Calculated properties

DFT (r2SCAN) gives a MgC2(100) slab (P4_2/mnm) (thickness t = 11.8 Å) an electron affinity (EA) of 4.08 eV. hybrid DFT (HSE06) predicts that a PdCs2I2Cl4(100) slab (I4/mmm) (thickness t = 12.1 Å) has an ionisation energy of 7.12 eV. SevenNet-0 (machine-learned potential) predicts that the point defect S_P in In4N2PAs (P-42m) (1/4 substitution) has a substitution energy of -0.92 eV. r2SCAN+D3(BJ) predicts that a 2D sheet of MoNbSe2Te2 (Cm) (1L) has a mean NN distance of 2.612 angstrom, a vertical height h between the lowest and highest atoms of 3.526 angstrom, a cell parameter a of 3.514 angstrom and a lattice parameter b of 6.073 angstrom. DFT (r2SCAN) gives an IrFe2(110) slab (C2/m) (thickness t = 5.3 Å) an electron work function of 4.44 eV. DFT-PBEsol predicts that the (101) surface of Ti5Co4Al (P4/mmm) (11.3 Å film) has an electron work function of 4.14 eV. SevenNet-0 (machine-learned potential) predicts that Al2SiTe (I-42d) has a C44 of 19.67 GPa, a Poisson's ratio νH in the Hill approximation of 0.357, a vL (polycrystal) of 4.654 km s⁻¹, a polycrystalline transverse sound velocity of 2.193 km s⁻¹ and a Debye temperature from elastic constants of 243.7 K. DFT (r2SCAN) gives a ZnTa2Ti2(010) slab (Fmmm) (thickness t = 8.7 Å) an electron work function of 4.43 eV. hybrid DFT (HSE06) gives the point defect Re_Sc in rocksalt ScSe (Fm-3m) (Re doping level: 12.5%) a density of states N(E) averaged over approximately EF ± 0.4 eV of 0.317 states/eV per atom. DFT (r2SCAN) gives a RuTa2Si2(100) slab (C2/m) (thickness t = 8.6 Å) a mean NN distance of 2.479 angstrom, a film thickness (nucleus to nucleus) of 7.760 angstrom and a shortest interatomic distance d_min of 2.331 angstrom. DFT-PBEsol gives Sb substituting for Te (site 3 of 3) in HfSnS2Te2 (Cm) (1 in 12) (remark: doubtful: this method may have relaxed the cell to another structure than the given one) a density of states N(E) averaged over approximately EF ± 0.4 eV of 0.305 states/eV per atom. PBEsol+DMFT predicts that the point defect Sn_S in 1T-VS2 (1/18 substitution) has a maximum long-time d-shell magnetic moment in the paramagnetic phase of 0.859 Bohr magnetons and a max. instantaneous d moment of 1.962 Bohr magnetons. DFT (r2SCAN) predicts that an AlTaTi(10-10) slab (P6_3/mmc) (thickness t = 11.8 Å) has a surface energy per unit area of 2.54 J m-2. DFT (r2SCAN) gives the point defect Zn_Li in layered NbLiO2 (1/8 substitution) a cell parameter a of 2.904 angstrom, a lattice parameter c of 10.61 angstrom, a mean distance between the dopant and its 6 nearest neighbours of 2.121 angstrom and a volumetric strain based on volume per atom of 1.653 %. DFT (r2SCAN) predicts that Bi substituting for Sb in Ti6CSb (R-3) (1 in 4) has a density of states N(E) averaged over approximately EF ± 0.4 eV of 0.723 states/eV per atom. hybrid DFT (HSE06) gives the point defect Ta_W in SnWS4 (Cm) (1/6 substitution) a density of states N(E) averaged over approximately EF ± 0.4 eV of 0.207 states/eV per atom. DFT-PBEsol predicts that Mn3CuIn4 (I4/mmm) (remark: not the ground state) has a mean atomic volume of 16.5 Å3/atom. PET-OMAD-S (machine-learned potential) gives GaIrZr4 (I422) an incompressibility of 117 GPa. SCAN+rVV10 predicts that Bi4TeSe3S2 (Cm) (remark: doubtful: it includes the strain energy of another functional's geometry) has a ΔH_mix relative to Bi2Te2S (C2/m) and Bi2Se2S (C2/m) of 2.624 meV per atom. DFT (r2SCAN) gives a neutral Cu vacancy (site 2 of 3) in YZr2Cu9 (R-3m) (36-atom cell) an average outward breathing displacement of the defect's nearest neighbours of -0.031 angstrom and a displacement d_max of the most displaced host atom of 0.204 angstrom. DFT (r2SCAN) gives Cu3RuLa4 (Pmm2) a cell parameter a of 4.058 angstrom, a lattice parameter b of 4.665 angstrom and a lattice parameter c of 10.44 angstrom. DFT-PBEsol gives a film, in (100) orientation, of RuCr4 (~10 Å slab cut parallel to {210} of the cubic parent structure, with Ta occupying the outermost Cr sites) a mean NN distance of 2.408 angstrom, a vertical height h between the lowest and highest atoms of 8.970 angstrom and a substituent–host NN distance in the slab of 2.525 angstrom. DFT-PBEsol gives the point defect Te_Br in MoCs2Br6 (Fm-3m) (1/24 substitution) a density of states N(E) averaged over approximately EF ± 0.4 eV of 0.365 states/eV per atom, a spin polarisation near the Fermi level of 96.91 %, a total magnetic moment per cell of 7 Bohr magnetons and a maximum local spin moment of 1.569 Bohr magnetons. hybrid DFT (HSE06) predicts that the point defect Ge_Al in Al2InSc3N6 (Pmmm) (1/8 substitution) (remark: doubtful: the cell isn't fully relaxed) has a theoretical largest eigenvalue gap in the neighborhood of the Fermi level of 1.068 eV, a theoretical energy gap between occupied and unoccupied states of 0.000 eV, a total magnetic moment per cell of 0.500 Bohr magnetons and a maximum local spin moment of 0.122 Bohr magnetons.